First-principles data

When tetragonal GaAsO₄ [I4₁/amd] is calculated with RPA@r2SCAN, the formation energy is -1.56 eV per atom. In experiments on GaAsO4 (P3121), the formation enthalpy is -240.6 kcal/mol (298 K).
When cubic VRh [Pm-3m] is calculated with BLYP, the formation energy is -0.25 eV per atom.
When rhombohedral BaSrZnSi [R3m] is calculated with DFT (PBEsol), the formation energy is -0.35 eV per atom.
When tetragonal AgCaAsO₄ [I-4] is calculated with HSE06 hybrid DFT, the formation energy is -1.65 eV per atom.
We ran PET-OMAD-S (machine-learned potential) on orthorhombic Cu₃TiS₂Te₂ [Cmm2] and found that its formation energy is -0.49 eV per atom.
When SrGaSn3 [I4mm] is calculated with r2SCAN meta-GGA, the formation energy is -0.28 eV per atom.
We ran DFT (PBEsol) on triclinic AlGe [P-1] and found that its formation energy is 0.06 eV per atom.
We ran r2SCAN+rVV10 on orthorhombic NiCu₂ [Cmcm] and found that its formation energy is 0.05 eV per atom.
We ran r2SCAN meta-GGA on cubic ZrCu₄Sn [F-43m] and found that its formation energy is -0.06 eV per atom.
When monoclinic V₂CrW₃Pt₆ [C2/m] is calculated with HSE06 hybrid DFT (remark: not the ground state; doubtful), the formation energy is -0.40 eV per atom.
We ran PBEsol+D3(BJ)-ATM on orthorhombic ordered Sr₀.₇₅Ca₀.₂₅Te [Cmmm] and found that its formation energy is -1.75 eV per atom.
When tetragonal MgZr₂Ga [P4/mmm] is calculated with HSE06 hybrid DFT, the formation energy is -0.27 eV per atom.
When W4Se3STe4 [Cm] is calculated with rVV10, the formation energy is -0.25 eV per atom.
We ran r2SCAN meta-GGA on cubic Ag₃NbS₄ [P-43m] and found that its formation energy is -0.58 eV per atom.
We ran HSE06 hybrid DFT on MgCd3B8 [P6/mmm] and found that its formation energy is 0.36 eV per atom.
We ran optB88-vdW on monoclinic Sn₇S₂Se₂Te₃ [C2/m] and found that its formation energy is -0.42 eV per atom.
We ran PET-OMAD-S (machine-learned potential) on trigonal Sr₃S₂Te [P-3m1] and found that its formation energy is -2.02 eV per atom.
We ran DFT (PBEsol) on monoclinic ordered LaAl₀.₇₅Ga₀.₂₅ [Cm] and found that its formation energy is -0.38 eV per atom.
When orthorhombic WCu₃Al₄ [Cmmm] is calculated with DFT (PBEsol), the formation energy is -0.14 eV per atom.
We ran DFT (PBEsol) on AgZr2Au3 [P4/mmm] and found that its formation energy is -0.41 eV per atom.
We ran r2SCAN meta-GGA on tetragonal BaMn₂Sn₂ [I4/mmm] and found that its formation energy is -0.45 eV per atom.
When cubic Mn₃AuN [Pm-3m] is calculated with MACE-MPA-0 (machine-learned potential) (remark: not the ground state), the formation energy is -0.24 eV per atom.
We ran DFT (PBEsol) on LiYPdGe [F-43m] and found that its formation energy is -0.77 eV per atom.
We ran r2SCAN meta-GGA on tetragonal Pb₂CdSnTe₄ [P4mm] and found that its formation energy is -0.40 eV per atom.
We ran r2SCAN meta-GGA on orthorhombic Hf₂NbIrO₈ [Cmm2] and found that its formation energy is -2.91 eV per atom.
We ran SevenNet-l3i5 (machine-learned potential) on trigonal CaSnSeO₆ [P312] and found that its formation energy is -1.55 eV per atom.
When CsLi2BiBr6 [R-3] is calculated with optB88-vdW, the formation energy is -1.75 eV per atom.
When rhombohedral Ba₃PtAu₂As₃ [R32] is calculated with DFT (PBEsol), the formation energy is -0.96 eV per atom.
When tetragonal ZrTi₅W₂Zn₄ [I4/mmm] is calculated with DFT (PBEsol), the formation energy is -0.19 eV per atom.
We ran PET-OMat-S (machine-learned potential) on MnAl2 [P4/mmm] and found that its formation energy is -0.22 eV per atom.
We ran r2SCAN+SOC on hexagonal BaTiAs₂ [P6₃/mmc] and found that its formation energy is -1.10 eV per atom.
We ran r2SCAN+D3(BJ) on monoclinic YLu₃O₈ [Cm] and found that its formation energy is -3.26 eV per atom.